Calculated properties

the first transition state in the aqueous cleavage of the Si-N bond of Si(NH2)3-NH2 (a cluster model of silicon nitride) by HF2⁻, 1 further explicit water, etchant at 1 mol/L, associative path; at this point: Si-F forms
functional: ωB97M-V/SMD//B3LYP-D4
WBI(Si–N_leaving): 0.53
IAO atomic charge at the Si centre: 1.76 e
IAO partial charge of the leaving nitrogen atom: -0.81 e
WBI(Si–F, forming): 0.15

amorphous multicomponent oxide with In, Ga and Zn cations in a mole ratio of 3:1:1, In atom (neighbours O at 2.12, 2.17, 2.19, 2.21 and 2.40 Å; H at 1.91 Å; nearest metal In at 3.12 Å; 1.91 Å from the defect) at an O vacancy holding two H (charge 0; as two H on metals; the missing O was bonded to 3 In and 1 Zn; nearest metals In at 2.1 Å, In at 2.1 Å, Zn at 2.3 Å, In at 2.5 Å and Zn at 2.9 Å)
functional: LAK ΔSCF on r2SCAN geometries
remark: not checked against measurements; a learned potential made the glass
ΔBE(In 3d) relative to the In mean in the defect-free film: 0.02 eV

monoclinic HfO2 (P21/c), Ir on Hf's site, charge -2, spin 1/2, about C1 symmetry, nucleus: O with 1 Ir at 1.99 Å and 3 Hf at 2.11 to 2.25 Å, 1.99 Å from the atom with the most spin
functional: HSE
remark: this charge is never the stable one
isotropic ¹⁷O HFCC: -6.77 MHz
axial component of the ¹⁷O hyperfine tensor, (A∥ − A_iso)/2: -9.52 MHz
¹⁷O quadrupole coupling constant: -2.48 MHz
ηQ: 0.65
Voronoi atomic spin population ρ: 0.062 electrons
site-projected net spin of s character (PAW sphere): 0.001 electrons

monoclinic HfO2, space group P21/c, doped with lutetium (6.25% of cation sites) and containing 1.56% compensating oxygen vacancies, on a (001) polar-phase template at 0% epitaxial strain, in its own energetically favored orientation, one Hf30Lu2O63 quasirandom configuration
functional: LDA
remark: not checked against measurements
energy relative to the polar o-phase (Pca2_1) film: -37.7 meV per formula unit